Computed values

triclinic K$_{15}$Ga$_{7}$Al$_{8}$O$_{28}$(NH$_{2}$)F$_{3}$ (01$\bar{1}$) [P1] was studied in r²SCAN, where its surface energy equals 0.87 J/m². monoclinic MnSi$_{2}$ (111) [C2/m] (spin-restricted) was studied in r²SCAN, where its surface energy equals 2.06 J/m². The (110) surface of Li3NbS4 [I41/amd] was studied in r²SCAN+rVV10, where its surface energy equals 0.36 J/m². tetragonal MgFe$_{2}$Ir$_{4}$Al (001) [P4/mmm] was studied in r²SCAN, where its surface energy equals 2.60 J/m². hexagonal LiSr$_{2}$CuAs$_{2}$ (10$\bar{1}$3) [P$\bar{6}$m2] was studied in r²SCAN+rVV10, where its surface energy equals 0.99 J/m². Within r²SCAN, tetragonal CuAu$_{7}$ (112) [I4/mmm] is found to have a surface energy of 1.00 J/m². Within r²SCAN, Ni2NdGe2 (103) [I4/mmm] (non-spin-polarized) is found to have a surface energy of 1.18 J/m². rhombohedral Na$_{4}$BiNb$_{3}$O$_{12}$ (0001) [R$\bar{3}$] was studied in r²SCAN, where its surface energy equals 0.42 J/m². Within r²SCAN, tetragonal Al$_{3}$GeP$_{2}$ (101) [I$\bar{4}$m2] (remark: perhaps lowered by a distortion) is found to have a surface energy of 0.89 J/m². Within r²SCAN, cubic WIrAl (111) [F$\bar{4}$3m] is found to have a surface energy of 2.36 J/m². monoclinic PdTi$_{7}$Ge$_{16}$O$_{48}$ (110) [P2] was studied in r²SCAN, where its surface energy equals 0.72 J/m². Within r²SCAN, hexagonal Ti$_{4}$SnC$_{3}$ (0001) [P6$_{3}$/mmc] is found to have a surface energy of 1.98 J/m². Within r²SCAN, rhombohedral Y$_{2}$Cu$_{15}$ (01$\bar{1}$2) [R$\bar{3}$m] is found to have a surface energy of 1.54 J/m². Within r²SCAN, tetragonal PdCu$_{6}$Au$_{6}$Zn$_{3}$ (001) [P4/mmm] is found to have a surface energy of 0.88 J/m². Within r²SCAN+rVV10, tetragonal LiY$_{2}$AgTe$_{4}$ (110) [P$\bar{4}$] is found to have a surface energy of 0.60 J/m². The (001) surface of Rb2NaLiSrCa3I12 [C2] was studied in r²SCAN+rVV10, where its surface energy equals 0.08 J/m². Within r²SCAN, monoclinic Cs$_{5}$Ge$_{3}$ (10$\bar{1}$) [C2] (remark: perhaps lowered by a distortion) is found to have a surface energy of 0.16 J/m². The (112) surface of Ag7CuP8N16 [P-4] was studied in r²SCAN (remark: may be polar), where its surface energy equals 1.60 J/m². The (001) surface of CdS2 [Pbca] was studied in r²SCAN+rVV10, where its surface energy equals 0.44 J/m². The (011) surface of Sr2BiTaO6 [P21/c] was studied in r²SCAN (remark: perhaps lowered by a distortion), where its surface energy equals 0.68 J/m². Within r²SCAN, monoclinic Ba$_{2}$Cu$_{2}$HfS$_{5}$ (51$\bar{3}$) [C2/m] is found to have a surface energy of 0.44 J/m². Within r²SCAN, tetragonal Sc$_{2}$RuTe$_{2}$ (100) [I$\bar{4}$2d] is found to have a surface energy of 0.80 J/m². Within PBEsol, the (312) surface of V6NiGe [Pm-3] is found to have a surface energy of 2.74 J/m². The (10-1) surface of Ba2P2S6 [P21/c] was studied in r²SCAN+rVV10, where its surface energy equals 0.35 J/m². tetragonal Ba$_{2}$Sc$_{2}$O$_{5}$ (101) [P4/mmm] was studied in PBEsol, where its surface energy equals 0.79 J/m². Within r²SCAN+rVV10, monoclinic HfSe$_{3}$ (10$\bar{3}$) [P2$_{1}$/m] is found to have a surface energy of 0.33 J/m². monoclinic Lu$_{2}$NiSi$_{6}$ (001) [C2/m] (spin-restricted) was studied in r²SCAN, where its surface energy equals 1.78 J/m². triclinic LiWO$_{2}$ (10$\bar{1}$) [P$\bar{1}$] was studied in r²SCAN, where its surface energy equals 2.09 J/m². orthorhombic TaW$_{2}$Co$_{2}$NiB$_{3}$ (131) [Amm2] was studied in r²SCAN, where its surface energy equals 3.03 J/m². hexagonal W$_{2}$Co$_{3}$Ge (10$\bar{1}$3) [P6$_{3}$/mmc] (spin-restricted) was studied in PBEsol, where its surface energy equals 2.87 J/m². tetragonal TlAgZnGeS$_{4}$ (100) [I$\bar{4}$] was studied in r²SCAN+rVV10, where its surface energy equals 0.36 J/m². Within r²SCAN, the (01-16) surface of Li4Ca4Si2S5 [P-3m1] is found to have a surface energy of 0.71 J/m².